r²SCAN predicts that Cr2FeIr [Immm] has a Cr 3d electron count per atom (filled states) of 5.0, an occupied Cr 3d band centre relative to EF of -2.17 eV, a Fe 3d electron count per atom (filled states) of 6.5, an occupied Fe 3d band centre relative to EF of -3.38 eV, an Ir 5d electron count per atom (filled states) of 8.1 and an occupied Ir 5d band centre relative to EF of -3.27 eV.